Simulation summary

ωB97M-V//ωB97X-D3(BJ) gives the gas-phase ligand exchange Pt(CH3)2(cod) + BCl3 → Pt(CH3)(cod)Cl + BCl2CH3 (cod: 1,5-cyclooctadiene) (remark: not checked against measurements) an enthalpy change from reactants to products at 298 K of -62.2 kJ/mol, a Gibbs free energy change for the reaction at 100 °C and 1 bar of -68.8 kJ/mol, a Gibbs free energy change for the reaction at 200 °C and 1 bar of -70.0 kJ/mol, a Gibbs free energy change for the reaction at 300 °C and 1 bar of -71.0 kJ/mol and a Gibbs free energy change for the reaction at 400 °C and 1 bar of -71.9 kJ/mol.